Q: What does DD-PBE0 on HSE06 geometries give for a pair made of a niobium-for-hafnium substitution and hydrogen in an interstitial position (Nb(Hf)–H(i)) in monoclinic hafnium oxide (space group P21/c) (charge -1, spin 1/2, about C1 symmetry, nucleus: Hf with 7 O at 2.07 to 2.26 Å, 3.5 Å from the atom with the most spin) (remark: hardly checked against measurements for such a metal; the isotropic part lacks core polarization)?
A: The Hf-177 isotropic HFCC is 7.54 MHz and the ¹⁷⁷Hf anisotropic hyperfine parameter b (A∥ = a + 2b) is -0.19 MHz.